Calculated properties

| crystal | symmetry | system | theory | remark | result | measured |
|---|---|---|---|---|---|---|
| tin tantalum oxide SnTa2O6 | P-1, no. 2 | - | r²SCAN, for its lowest face | - | surface energy γ 0.00 J m⁻²; surface ionization energy 6.04 eV | - |
| calcium cadmium sulfide Ca4CdS5 | R-3m, no. 166 | - | r²SCAN | - | total magnetic moment per atom 0.00 μB/atom | - |
| ThOs2P2 | Pnma | - | r²SCAN+rVV10 | - | mass density 13.60 g cm⁻³; energy above the convex hull of competing phases -23 meV atom⁻¹; cohesive energy per atom 7.04 eV per atom | - |
| lithium silver antimonide Li2AgSb | F-43m, no. 216 | - | HSE06 | - | computed direct band gap 0.91 eV | - |
| CuBe3AlO5 | R-3m | (11-23) surface | r²SCAN+U | may be polar | surface energy γ 1.70 J m⁻² | - |
| Bi4B6O15 | C2/c, no. 15 | - | HSE06 | - | computed direct band gap 4.66 eV; computed band gap with SOC 4.02 eV | - |
| copper technetium oxide CuTcO4 | P6_3mc, no. 186 | (11-20) facet | r²SCAN+U+rVV10 | - | IP 7.43 eV | - |
| zirconium nitride Zr26N27 | Fm-3m, no. 225 | O at infinite dilution | LDA | - | enthalpy of solution of O substituting for N -2.71 eV; enthalpy of solution of O substituting for N at the solubility limit 1.16 eV; O_N defect relaxation volume ΔV_rel -0.4 Å³ | - |
| Mn-Fe-Co compound MnFeCo2 | P4/mmm, no. 123 | (110) facet | r²SCAN | - | work function φ 4.66 eV | - |
| Rb2Ba22Si8O39 | P2/m, no. 10 | interstitial O (O_i) | r²SCAN | - | binding energy E_b of one inserted O atom 0.20 eV; volume occupied by a single inserted O atom 13.2 Å³; net cell magnetic moment change ΔM for one added O atom 0.00 μB | - |
| Al3NbO4(PO4)2 | P2/c | - | r²SCAN | - | total magnetic moment per atom 0.00 μB/atom | - |
| 4H-silicon carbide | - | (11-20) facet | r²SCAN+rVV10 | - | electron affinity χ from a semilocal functional 3.54 eV; ionization potential (semilocal DFT) 6.11 eV | SiC (4H, P63mc): electron affinity = 3.17 eV; SiC (phase not stated): ionisation energy = 6.5 eV (approximate value) |
| rhenium boride Re3B4 | P6_3/mmc, no. 194 | (20-21) facet | PBEsol | - | surface energy γ 3.71 J m⁻² | - |
| NbTeBr | C2/m | - | r²SCAN+D4 | - | enthalpy of formation -0.83 eV per atom | - |
| strontium molybdenum oxide Sr2MoO5 | P1, no. 1 | - | HSE06 | without LO-TO splitting | highest optical phonon frequency at Γ 911 cm^-1 | - |
| barium strontium nickel oxide BaSrNi2O6 | P-6m2, no. 187 | - | r²SCAN+rVV10 | - | cell volume per atom 12.4 Å³/atom | - |